{"formula": "RuSi", "sg": "Pnma", "xc": "r²SCAN", "resistivity times mean free path along worst axis [×10⁻¹⁶ Ω m²]": 15.1}
{"formula": "TaNiZn", "sg": "P6̄2m", "xc": "r²SCAN", "resistivity times mean free path along worst axis [×10⁻¹⁶ Ω m²]": 53.2}
{"formula": "CaYAuSi₃", "sg": "Fmmm", "xc": "r²SCAN", "resistivity times mean free path along worst axis [×10⁻¹⁶ Ω m²]": 27.4}
{"formula": "Ti2WSn", "sg": "P4/mmm", "xc": "r²SCAN", "resistivity times mean free path along worst axis [×10⁻¹⁶ Ω m²]": 27.8}
{"formula": "MgInSn₄", "sg": "P2₁/c", "xc": "r²SCAN", "resistivity times mean free path along worst axis [×10⁻¹⁶ Ω m²]": 16.0}
{"formula": "Sc₂NbC₂", "sg": "C2/c", "xc": "r²SCAN", "resistivity times mean free path along worst axis [×10⁻¹⁶ Ω m²]": 36.5}
{"formula": "Y₅SnS₄", "sg": "I4/m", "xc": "r²SCAN", "resistivity times mean free path along worst axis [×10⁻¹⁶ Ω m²]": 20.8}
{"formula": "Ca₂CuAu", "sg": "Amm2", "xc": "r²SCAN", "resistivity times mean free path along worst axis [×10⁻¹⁶ Ω m²]": 19.3}